Simulation summary

r²SCANh predicts that BiF3 (P6_3/mmc, no. 194) has a calculated lowest direct bandgap of 6.683 eV and a 50th-percentile optical transition energy of 9.117 eV.
r2SCAN meta-GGA predicts that InAl4N2As3 (I-4m2, no. 119) has a mean density of states in a window of roughly ±0.2 eV centred on E_F of 0.098 states/eV per atom, a VRH shear modulus G of 45.84 GPa, a VRH Young's modulus of 119.3 GPa, a stiffness matrix element C11 of 169.0 GPa, a stiffness matrix element C12 of 69.50 GPa and a stiffness matrix element C13 of 78.90 GPa.
PET-MAD-S 1.6 (machine-learned potential) predicts that Cs2HfF4Br2 (C2/m, no. 12) (remark: doubtful: it relaxed to a cell whose proportions differ from the given one's by over 8%) has a volume per atom of 27.2 Å^3/atom.
DFT (PBEsol) gives CoPt2Ni8 (C2/m, no. 12) ((010) biaxial strain, ε = +0.5%) a calculated band gap of 0.00 eV.
DFT (PBEsol) predicts that Ba2IrCuAl4 (Amm2, no. 38) ((100) biaxial strain, ε = -2.4%) has a volume per atom of 22.3 Å^3/atom.
PET-OMat-S (machine-learned potential) gives Hg2CuTi-type Ti2FeGa a bulk modulus B_0 of 136 GPa.
DFT (PBEsol) gives Cu3AsS2Se2 (Fmm2) a mean density of states in a window of roughly ±0.2 eV centred on E_F of 0.272 states/eV per atom.
HSE06+D3 predicts that SbF5 (I4/m, no. 87) has a volume per atom of 14.8 Å^3/atom.
r²SCAN+rVV10 predicts that an isolated sheet of HfSn2Se6 has an electron affinity of 5.59 eV.
HSE06 hybrid DFT predicts that ordered HgS0.5Te0.5 (I-42d, no. 122) has a calculated band gap of 0.00 eV.
DFT-LDA gives Co4N (Pm-3m) (at 12 GPa) a net magnetic moment μ of 1.18 μB/atom.
DFT (PBEsol) gives GeSn8C (Cm, no. 8) a calculated density of 5.947 g/cm³, a mean NN distance of 2.545 Å, a lattice parameter along the a axis of 22.79 Å, a b-axis lattice constant of 4.306 Å, a lattice constant c of 6.107 Å and a lattice parameter β (conventional cell) of 105.5 deg.